Calculations on C₈H₁₈Cl₄Si₂ (P1̄, no. 2) with r2SCAN+rVV10 shifted to the HSE06 gap yield a threshold energy for direct absorption of 1 per micrometer of 5.64 eV, a theoretical onset energy in excess of the band gap Eg of 0.08 eV, a threshold energy for direct absorption of 10 per micrometer of 5.99 eV, a direct absorption coefficient at 589 nm of 0.00 per μm and a theoretical maximum power conversion efficiency of a 0.5 μm thick solar cell from direct absorption of 0.0 %. Calculations on Rb₂ZnGeSe₄ (I4̄2m, no. 121) with r2SCAN+rVV10 shifted to the HSE06 gap yield a threshold energy for direct absorption of 1 per micrometer of 3.28 eV, a theoretical onset energy in excess of the band gap Eg of 0.62 eV, a threshold energy for direct absorption of 10 per micrometer of 3.46 eV, a direct absorption coefficient at 589 nm of 0.00 per μm and a theoretical maximum power conversion efficiency of a 0.5 μm thick solar cell from direct absorption of 1.9 %. Calculations on RbCdMnBr₅ (C2/c, no. 15) with r2SCAN+U+rVV10 shifted to the HSE06 gap yield a threshold energy for direct absorption of 1 per micrometer of 3.93 eV, a theoretical onset energy in excess of the band gap Eg of 0.15 eV, a threshold energy for direct absorption of 10 per micrometer of 4.50 eV, a direct absorption coefficient at 589 nm of 0.00 per μm and a theoretical maximum power conversion efficiency of a 0.5 μm thick solar cell from direct absorption of 0.1 %. With r2SCAN+U shifted to the HSE06 gap, we obtain for BaCoF5 (P212121) a threshold energy for direct absorption of 1 per micrometer of 4.37 eV, a theoretical onset energy in excess of the band gap Eg of 0.09 eV, a threshold energy for direct absorption of 10 per micrometer of 5.22 eV, a direct absorption coefficient at 589 nm of 0.00 per μm and a theoretical maximum power conversion efficiency of a 0.5 μm thick solar cell from direct absorption of 0.0 %. Calculations on BaPbCd₂F₈ (I4̄m2, no. 119) with r2SCAN shifted to the HSE06 gap yield a threshold energy for direct absorption of 1 per micrometer of 5.95 eV, a theoretical onset energy in excess of the band gap Eg of 0.63 eV, a threshold energy for direct absorption of 10 per micrometer of 5.95 eV, a direct absorption coefficient at 589 nm of 0.00 per μm and a theoretical maximum power conversion efficiency of a 0.5 μm thick solar cell from direct absorption of 0.0 %. Calculations on Zn₃PBr₂F (Pm, no. 6) with r2SCAN+rVV10 shifted to the HSE06 gap yield a threshold energy for direct absorption of 1 per micrometer of 3.34 eV, a theoretical onset energy in excess of the band gap Eg of 0.54 eV, a threshold energy for direct absorption of 10 per micrometer of 4.31 eV, a direct absorption coefficient at 589 nm of 0.00 per μm and a theoretical maximum power conversion efficiency of a 0.5 μm thick solar cell from direct absorption of 3.9 %. Calculations on K₂SiH₂F₄ (C2/m, no. 12) with r2SCAN shifted to the HSE06 gap yield a threshold energy for direct absorption of 1 per micrometer of 8.19 eV, a theoretical onset energy in excess of the band gap Eg of 0.00 eV, a threshold energy for direct absorption of 10 per micrometer of 8.48 eV, a direct absorption coefficient at 589 nm of 0.00 per μm and a theoretical maximum power conversion efficiency of a 0.5 μm thick solar cell from direct absorption of 0.0 %. Calculations on Y₆PuO₁₂ (R3̄, no. 148) with r2SCAN shifted to the HSE06 gap yield a threshold energy for direct absorption of 1 per micrometer of 3.57 eV, a theoretical onset energy in excess of the band gap Eg of 0.79 eV, a threshold energy for direct absorption of 10 per micrometer of 4.25 eV, a direct absorption coefficient at 589 nm of 0.00 per μm and a theoretical maximum power conversion efficiency of a 0.5 μm thick solar cell from direct absorption of 1.8 %. Calculations on MgGa2S4 (I-42m) with r2SCAN shifted to the HSE06 gap yield a threshold energy for direct absorption of 1 per micrometer of 3.31 eV, a theoretical onset energy in excess of the band gap Eg of 0.10 eV, a threshold energy for direct absorption of 10 per micrometer of 4.50 eV, a direct absorption coefficient at 589 nm of 0.00 per μm and a theoretical maximum power conversion efficiency of a 0.5 μm thick solar cell from direct absorption of 2.0 %. With r2SCAN shifted to the HSE06 gap+SOC, we obtain for RbPb₂YF₈ (Pmmm, no. 47) a threshold energy for direct absorption of 1 per micrometer of 5.74 eV, a theoretical onset energy in excess of the band gap Eg of 0.42 eV, a threshold energy for direct absorption of 10 per micrometer of 5.89 eV, a direct absorption coefficient at 589 nm of 0.00 per μm and a theoretical maximum power conversion efficiency of a 0.5 μm thick solar cell from direct absorption of 0.0 %. Calculations on C₂₄H₁₆Cl₄Cu₂FeN₈ (P1̄, no. 2) with r2SCAN+rVV10 shifted to the HSE06 gap yield a threshold energy for direct absorption of 1 per micrometer of 3.13 eV, a theoretical onset energy in excess of the band gap Eg of 0.07 eV, a threshold energy for direct absorption of 10 per micrometer of 3.41 eV, a direct absorption coefficient at 589 nm of 0.00 per μm and a theoretical maximum power conversion efficiency of a 0.5 μm thick solar cell from direct absorption of 2.8 %. Calculations on Rb₂SrPuO₄ (P2/m, no. 10) with r2SCAN shifted to the HSE06 gap yield a threshold energy for direct absorption of 1 per micrometer of 3.47 eV, a theoretical onset energy in excess of the band gap Eg of 0.13 eV, a threshold energy for direct absorption of 10 per micrometer of 5.19 eV, a direct absorption coefficient at 589 nm of 0.00 per μm and a theoretical maximum power conversion efficiency of a 0.5 μm thick solar cell from direct absorption of 1.1 %.